1. USeO5 in P21/m: BEEF-vdW (remark: doubtful: it includes the strain energy of another functional's geometry) ΔHf -2.09 eV per atom [experiment: formation enthalpy -1522 kJ/mol (298.15 K)]
2. BiSb3S2Se2Te2 in Pm: rev-vdW-DF2 ΔHf -0.28 eV per atom
3. BeHgGeSe4 in I-4, Al substituting for Ge, 1 in 5: r2SCAN+D3(BJ) (remark: doubtful: it includes the strain energy of another functional's geometry) substitution energy E_sub -0.60 eV
4. karrooite (MgTi₂O₅) in #63, antimony at the titanium position, 1/12 substitution: PET-OMat-S+D3(BJ) (machine-learned potential) substitution energy E_sub 5.40 eV